GeO2 (germania) [P43212], neutral Ge vacancy (V_Ge), 24-site supercell, μ_O at the O-rich limit
functional: PBEsol+D3
remark: doubtful: it includes the strain energy of another functional's geometry
formation enthalpy: 6.3 eV

Ti3ZrO8 [P1], neutral interstitial Li atom (Li_i), relative to the pure elements, supercell of 24 atoms
functional: PBE
formation enthalpy: -0.3 eV

In4N2PAs [I-42m], neutral As-on-P antisite, 32-atom cell, from the pure elements
functional: LDA
remark: doubtful: it includes the strain energy of another functional's geometry
formation enthalpy: 0.2 eV

Hg3CdTe4 [P-43m], neutral Hg vacancy (V_Hg), relative to the pure elements, supercell of 32 atoms
functional: PBEsol
remark: doubtful
formation enthalpy: 1.4 eV